First-principles data

A neutral tellurium vacancy defect (site 3 of 3) in Pb$_{8}$Se$_{3}$Te$_{5}$ in Pmm2, orthorhombic (32-atom host supercell, chemical potentials taken from the elemental phases) was studied in revTPSS (remark: doubtful: it includes the strain energy of another functional's geometry), where its defect formation enthalpy ΔH$_{f}$ equals 2.27 eV.